alpha-HgI2 (P42/nmc): theory against experiment

Transverse speed of sound: calculated: r2SCAN+rVV10 0.93 km/s | expt.: 0.959 km/s (tetragonal, 293 K, Hill average from single-crystal constants, ultrasonic pulse)
Debye temperature: calculated: r2SCAN+rVV10 91 K | expt.: 94 K (tetragonal, 293 K, from elastic constants, Hill average from single-crystal constants, ultrasonic pulse)
Density: calculated: r2SCAN+D3(BJ) 6.145 g/cm³; vdW-DF3-opt2 6.28 g/cm³; PBE+D3(BJ) 6.283 g/cm³; rev-vdW-DF2 6.178 g/cm³; HSE06+D3 6.52 g/cm³; r2SCAN+D4 6.09 g/cm³; r2SCAN+rVV10 6.25 g/cm³ | expt.: 6.4 g/cm³ (300 K); 6.27 g/cm³ (given as specific gravity); 6.36 g/cm³ (α); 6.28 g/cm³ (α (red, tetragonal))